Computed values

Compound  System  Functional  Remark  Result
a-SiO2 (4.1 Si-CH3/nm²)  C atom (in C4F5; bonded to 3 C) of reacted hexafluorobutadiene (split into C5H3F5 (with CH3 from the slab, with no bond to the surface) and F (on Si)), θ = 0.69 nm⁻²  r²SCAN ΔSCF on r²SCAN+rVV10 geometries  not checked against measurements; one small patch, and a learned potential made the glass; other products may be lower  core-level C 1s binding-energy shift (relative to C bonded to 2 C and F in gaseous C4F6) -2.71 eV; initial-state part of the C 1s shift (relative to C bonded to 2 C and F in gaseous C4F6) -1.74 eV; final-state (screening) part of the C 1s shift (relative to C bonded to 2 C and F in gaseous C4F6) -0.97 eV
bare (0001)-oriented cobalt surface  C atom (in C3H7ClSi; bonded to 2 H, C and Si) of reacted Si(nPr)Cl3 (split into C3H7ClSi (on Co) and 2 × Cl (on Co)), θ = 1.19 nm⁻²  RPBE ΔSCF on r²SCAN+rVV10 geometries  not checked against measurements; other products may be lower  core-level C 1s binding-energy shift (relative to C bonded to 2 H, C and Si in gaseous Si(nPr)Cl3, after adding the adsorbate-free surface's work function) -1.86 eV